DFT results

α-cristobalite SiO2(101) surface with 4.9 single silanol groups per nm², band of the Si-O stretch of OH bonded to Si (mixed with the motion of the slab's own bonds; the higher in wavenumber of 2 such; one mode per cell) at the reacting site after the step O-H* + SiMe2(NMe2)2 → O-SiMe(NMe2)2* + CH4, lateral cell size 1.6 nm²
functional: r2SCAN+rVV10
remark: the product may have lower forms
average bond length for the stretching mode: 1.619 Å
Cartesian interatomic force constant along the bond: 26.5 eV/Å²
fraction of the band's vibrational character from the assigned motion: 59 %

otherwise bare Si(001)-2×1, band of the Si-Si stretch of SiH2 bonded to two Si (mixed with the motion of the slab's own bonds; the higher in wavenumber of 2 such; one mode per cell) at the reacting site before the step SiH2* → Si* + H2(g) (bridging the two atoms of one dimer (Si and Si)), lateral cell size 2.4 nm²
functional: GGA-PBEsol
average bond length for the stretching mode: 2.328 Å